Within RPBE ΔSCF on r2SCAN+rVV10 geometries, a surface W atom (bonded to 10 W, and to Cl of the adsorbate; level with the adsorbate-free surface's top heavy atom; one of 4 alike) beside reacted SiH2Cl2 (split into SiH2 (on W) and 2 × Cl (on W)) on W(110) (clean surface) (0.88 nm⁻² coverage) (remark: its lab check passed, but had no case like this; other products may be lower) is found to have a core-level W 4f7/2 binding energy (from the Fermi level, calibrated to one measured line) of 31.27 eV and a core-level W 4f7/2 binding-energy shift (relative to the substrate's own line) of -0.12 eV.